| Crystal | Space group | System | Functional | Result |
|---|---|---|---|---|
| Ba2Au4Zn3Ga | P-4m2, tetragonal | - | DFT (r2SCAN) | E_f -0.57 eV per atom |
| Mg3Sn2ZnO6 | P4mm | at 1.5 GPa | HSE06+D3 | relative volume change -6.490 % |